When sulvanite-type Cu3TaSe4 (P-43m) is calculated with DFT (PBEsol), the low-frequency dielectric constant is 7.8.

When GdNi9Si4 (I4/mcm) is calculated with PBE+U, the cell length a is 7.786 angstrom and the lattice parameter c is 11.38 angstrom.

We ran r2SCAN meta-GGA on monoclinic FeNiP2Br2 (Pm, monoclinic) and found that its average DOS within approximately ±0.2 eV of the Fermi level is 0.510 states/eV per atom.

We ran PBE+D3(BJ) on trigonal VSSe (P3m1, trigonal) (ε_biax = +1% in the (0001) plane) and found that its cell length a is 3.244 angstrom, its lattice parameter c is 23.74 angstrom, its volumetric mass density is 4.974 g/cc, its mean nearest-neighbor separation is 2.404 angstrom, its smallest first-neighbour distance of sulfur is 2.338 angstrom and its maximum first-shell bond length around sulfur is 2.369 angstrom.

We ran PET-OMat-S (machine-learned potential) on orthorhombic RhCuAl (Imma, orthorhombic) (12 GPa) and found that its volume is 13.3 Å³/atom.

We ran DFT (PBE) on orthorhombic In2GaSb3 (Imm2, orthorhombic) and found that its formation energy is -0.13 eV per atom.

When Mg2TlAlI8 (Cmmm) is calculated with DFT (PBEsol), the mh* (harmonic average over directions) is 0.471 mₑ.

When Mg3Cu2O5 (I4/mmm) is calculated with DFT (PBEsol), the average DOS within approximately ±0.2 eV of the Fermi level is 0.264 states/eV per atom.

When trigonal Cu2CdSnO4 (P-3m1, trigonal) (4 GPa) is calculated with DFT (PBEsol) (remark: doubtful), the average DOS within approximately ±0.2 eV of the Fermi level is 0.406 states/eV per atom.

When InGaNSb (Pmm2) is calculated with MACE-MPA-0 (machine-learned potential) (remark: doubtful: it relaxed to a cell whose proportions differ from the given one's by over 8%), the min. optical phonon freq. at Γ (imag. as negative) is 68.78 cm-1.

We ran DFT (PBE) on orthorhombic Nb3Mn2CoSi3 (Amm2, orthorhombic) and found that its volume is 13.9 Å³/atom.

When Mg2ZnO3 (P-3m1) (-1.2% biaxial strain in the (0001) plane) is calculated with DFT-LDA (remark: without LO-TO splitting), the highest phonon wavenumber at q = 0 (without LO–TO splitting) is 648 cm-1.

When hexagonal ordered Hf0.5Zr0.5Mn2 (P63mc, hexagonal) (nonmagnetic calculation) is calculated with DFT (PBEsol), the cell length a is 4.843 angstrom, the lattice parameter c is 8.034 angstrom, the volumetric mass density is 9.963 g/cc and the mean nearest-neighbor separation is 2.540 angstrom.

When monoclinic HfPtS4 (P2/m, monoclinic) (ε_biax = -3.6% in the (100) plane) is calculated with rev-vdW-DF2, the cell length a is 5.921 angstrom, the b is 3.473 angstrom, the lattice parameter c is 5.682 angstrom, the volumetric mass density is 7.137 g/cc, the mean nearest-neighbor separation is 2.439 angstrom and the smallest first-neighbour distance of hafnium is 2.515 angstrom.

When a sheet of NbWTe4 is calculated with WC (remark: doubtful: it includes the strain energy of another functional's geometry), the formation energy is -0.19 eV per atom.

We ran PW91 on CuGaF4 (Cmmm) (on the lattice of CuInF4) (remark: doubtful) and found that its average DOS within approximately ±0.2 eV of the Fermi level is 0.272 states/eV per atom and its spin polarization near EF is -70.50 %.